Computed values

Calculations on monoclinic Zn₂SrF₆ (C2/m) (+2.4% biaxial strain parallel to (001), zero out-of-plane strain) with HSE06+BSE yield an Eb (lowest direct exciton) of 1.939 eV, a lowest bright exciton energy of 5.465 eV and a RI at 589 nm (incl. excitons) of 1.519.
With HSE06+BSE, we obtain for scheelite-type zirconium germanate an Eb (lowest direct exciton) of 0.490 eV, a lowest bright exciton energy of 5.434 eV and a RI at 589 nm (incl. excitons) of 2.190.